r²SCAN run on AlMoO₇V (Pnma), (010) facet, terminated by a half-occupied layer of O over a half-occupied layer of O, AlVMoO₃, 2 O, 2 O and AlVMoO₃ finished: position of filled surface states above the valence band edge = 0.40 eV, direction-averaged surface stress (tensile positive) = 1.4 N/m
r2SCAN+rVV10 run on CdIn2GeAs4 (I-42m), (101) surface, ending in half a plane of Cd over As finished: position of filled surface states above the valence band edge = 0.25 eV, direction-averaged surface stress (tensile positive) = 0.2 N/m
r²SCAN run on BeH₄NO₄P (Pna2₁), (010) facet, terminated by H over O, H and N finished: position of filled surface states above the valence band edge = 0.17 eV, E_CBM − ESS (lowest unoccupied surface state) = 0.11 eV, direction-averaged surface stress (tensile positive) = -0.1 N/m
r²SCAN run on BaGeO₅Zr (C2/c), (100) facet, terminated by O over O and BaZrGeO finished: position of filled surface states above the valence band edge = 0.29 eV, direction-averaged surface stress (tensile positive) = 2.0 N/m
r2SCAN+rVV10 run on AgCl₃Rb₂ (Pnma), (100) facet, terminated by Rb over Cl finished: position of filled surface states above the valence band edge = 0.37 eV, direction-averaged surface stress (tensile positive) = 0.0 N/m
r²SCAN run on SrCuV2O7 (Pnma), (101) surface, ending in 2 O over Cu (out of CuV), V (out of CuV), 2 O and 2 O finished: position of filled surface states above the valence band edge = 0.18 eV, E_CBM − ESS (lowest unoccupied surface state) = 0.26 eV, direction-averaged surface stress (tensile positive) = -0.1 N/m
r²SCAN run on F₆IrK (R3̄), (022̄1) facet, terminated by F over a half-occupied layer of K and F finished: position of filled surface states above the valence band edge = 0.33 eV, direction-averaged surface stress (tensile positive) = 0.1 N/m
r²SCAN run on GdLuO₃ (Pnma), (100) facet, terminated by 2 O over GdO finished: position of filled surface states above the valence band edge = 0.12 eV, E_CBM − ESS (lowest unoccupied surface state) = 0.99 eV, direction-averaged surface stress (tensile positive) = 0.8 N/m